Computed values

Zr3Al, (0001) film, about 10 Å thick, with Na for the outermost Zr | DFT (PBEsol) | near-Fermi-level density of states (DOS, window half-width ≈ 0.2 eV): 0.926 states/eV per atom
anti-ThCr2Si2-type Gd$_2$BiO$_2$ | DFT (PBEsol) (remark: doubtful) | near-Fermi-level density of states (DOS, window half-width ≈ 0.2 eV): 0.138 states/eV per atom | spin polarization ratio near the Fermi energy: -10.22 %
(0 1 0)-oriented orthorhombic Hf$_2$ZrCN$_2$ surface in Imm2, 9.2 Å thick | DFT (PBE) | near-Fermi-level density of states (DOS, window half-width ≈ 0.2 eV): 0.229 states/eV per atom
TiSi in Cmmm | DFT (PBEsol) | near-Fermi-level density of states (DOS, window half-width ≈ 0.2 eV): 0.569 states/eV per atom | mean Fermi speed: 4.143 10⁵ m/s
awaruite (Ni$_3$Fe), (1 1 1) facet, 4.0 Å thick | WC | near-Fermi-level density of states (DOS, window half-width ≈ 0.2 eV): 1.137 states/eV per atom | highest spin magnetic moment among all atomic sites: 2.839 Bohr magnetons
(10$\bar{1}$0)-oriented trigonal ZrTa$_2$C$_3$ surface in P$\bar{3}$m1, 5.5 Å thick | DFT (PBEsol) | near-Fermi-level density of states (DOS, window half-width ≈ 0.2 eV): 0.548 states/eV per atom
(1 1 0)-oriented orthorhombic Fe$_2$PtNi surface in Pmmm, 8.5 Å thick | optB88-vdW | near-Fermi-level density of states (DOS, window half-width ≈ 0.2 eV): 0.851 states/eV per atom | spin polarization ratio near the Fermi energy: -59.82 % | highest spin magnetic moment among all atomic sites: 2.932 Bohr magnetons
ZrCuSi2 in P4/nmm, (100) surface, 7.4 Å film | DFT (PBEsol) | near-Fermi-level density of states (DOS, window half-width ≈ 0.2 eV): 0.546 states/eV per atom
monoclinic TiSnSe$_4$ in C2/m, freestanding sheet, 2 ML | PBE+D3(BJ) | near-Fermi-level density of states (DOS, window half-width ≈ 0.2 eV): 0.229 states/eV per atom
InBi, film, in (100) orientation,, thickness ≈ 12 Å, Sb substituted for the outermost Bi | DFT-LDA | near-Fermi-level density of states (DOS, window half-width ≈ 0.2 eV): 0.461 states/eV per atom
Al3Sn in I4/mmm, (100) surface, 10.6 Å film | revPBE+SOC | near-Fermi-level density of states (DOS, window half-width ≈ 0.2 eV): 0.401 states/eV per atom
IrGe, (001) film, about 9 Å thick, with Pb for the outermost Ge | DFT-LDA | near-Fermi-level density of states (DOS, window half-width ≈ 0.2 eV): 0.586 states/eV per atom
monoclinic HfZrSe$_2$Te$_2$ in P2/m, freestanding sheet, 1 ML | DFT-LDA | near-Fermi-level density of states (DOS, window half-width ≈ 0.2 eV): 0.200 states/eV per atom
HfNbC2 in P-6m2, (11-20) surface, 8.0 Å film | DFT (PBE) | near-Fermi-level density of states (DOS, window half-width ≈ 0.2 eV): 0.525 states/eV per atom
(0 0 1)-oriented fcc Ir surface, 9.6 Å thick | WC | near-Fermi-level density of states (DOS, window half-width ≈ 0.2 eV): 1.004 states/eV per atom
NiS2 in Pnma, (001) surface, 8.3 Å film | DFT (PBE) | near-Fermi-level density of states (DOS, window half-width ≈ 0.2 eV): 0.684 states/eV per atom